DFT results

[DFT (LDA)] ZrWC (112̄0) surface (space group P3m1), slab thickness = 7.8 Å: density of states within about 0.2 eV of the Fermi level = 0.711 states/eV per atom
[DFT-PBEsol] scandium monoantimonide, (001) film, roughly 12 angstroms thick: density of states within about 0.2 eV of the Fermi level = 0.174 states/eV per atom
[DFT-PBE] NiFe (space group P4/mmm), (110) surface, 3.4 Å film: density of states within about 0.2 eV of the Fermi level = 1.312 states/eV per atom, spin polarisation near the Fermi level = -66.53 %, largest spin moment on one atom = 2.932 μB
[DFT-PBE] auricupride (AuCu₃): density of states within about 0.2 eV of the Fermi level = 0.274 states/eV per atom
[WC] WGeSi (space group Cmmm): density of states within about 0.2 eV of the Fermi level = 0.182 states/eV per atom
[PBE+D3(BJ)] AlGaAs₂ (110) surface (space group P4/mmm), slab thickness = 13.4 Å: density of states within about 0.2 eV of the Fermi level = 0.598 states/eV per atom
[DFT (LDA)] ZrTiSi₂ (space group Pmn2₁): density of states within about 0.2 eV of the Fermi level = 0.295 states/eV per atom
[DFT-PBE] La₄BiSb (100) surface (space group I4mm), slab thickness = 9.4 Å (remark: doubtful): density of states within about 0.2 eV of the Fermi level = 1.401 states/eV per atom